Calculations on the transition state of the gas-phase ligand exchange Al(CH3)2Cl + Si(CH3)3(N(CH3)2) → Al(N(CH3)2)(CH3)Cl + Si(CH3)4 (singlet path) with ωB97X-D3(BJ) yield a r_Al–C (breaking bond) of 2.08 Å, a Mayer bond index of the breaking Al···C bond of 0.63, a r_Si–N (breaking bond) of 2.08 Å, a Mayer bond index of the breaking Si···N bond of 0.55, an interatomic distance R(Al-N) of the incipient bond of 1.89 Å and a BO_Mayer(Al–N) of the forming bond of 0.71.

With ωB97X-D3(BJ), we obtain for the transition state of the gas-phase ligand exchange NbH3Cp2 + AlCl3 → NbH3CpCl + AlCpCl2 (step 2 of 2 on the singlet surface) a separation of the aluminum and carbon atoms between which the reaction forms a bond of 2.11 Å and a MBO of the Al–C bond that forms in the reaction of 1.45.

Calculations on the gas-phase ligand exchange Al(CH3)2Cl + BBr3 → Al(CH3)BrCl + BBr2CH3 with ωB97X-D3(BJ) yield a bond length r(Al–C) (reactant 1, reacting bond) of 1.94 Å, a Mayer bond order of the reacting Al-C bond in the first reactant of 1.10, a Hirshfeld charge of Al in the first reactant of 0.58 e, an internuclear distance of the reacting B–Br bond in the second reactant of 1.89 Å, a second-reactant Mayer bond order for the B–Br bond that undergoes reaction of 1.38 and a Hirshfeld charge on B in the second reactant of 0.09 e.

Calculations on the transition structure for formation of Al(CH3)Cl2 and Sn(CH3)Cl3 via gas-phase ligand exchange of Al(CH3)2Cl with SnCl4 (reaction path with 2S+1 = 1) with ωB97X-D3(BJ) yield a r_Al–C (breaking bond) of 1.99 Å, a Mayer bond index of the breaking Al···C bond of 0.86, a r_Sn–Cl (breaking bond) of 2.60 Å, a Mayer bond index of the breaking Sn···Cl bond of 0.48, an interatomic distance R(Al-Cl) of the incipient bond of 2.23 Å and a BO_Mayer(Al–Cl) of the forming bond of 0.77.

With ωB97X-D3(BJ), we obtain for the reactant complex of the gas-phase ligand exchange YCp3 + AlCl3 → YCp2Cl + AlCpCl2 (singlet) a separation of the aluminum and carbon atoms between which the reaction forms a bond of 2.16 Å and a MBO of the Al–C bond that forms in the reaction of 0.60.

Calculations on the reactant complex of the gas-phase ligand exchange TiCpCl3 + AlH3 → TiHCl3 + AlH2Cp (singlet) with ωB97X-D3(BJ) yield a separation of the aluminum and carbon atoms between which the reaction forms a bond of 3.45 Å and a MBO of the Al–C bond that forms in the reaction of 0.02.

With ωB97X-D3(BJ), we obtain for the reactant complex of the gas-phase ligand exchange MgCp2 + AlCl3 → MgCpCl + AlCpCl2 (singlet) a separation of the aluminum and carbon atoms between which the reaction forms a bond of 2.19 Å and a MBO of the Al–C bond that forms in the reaction of 0.57.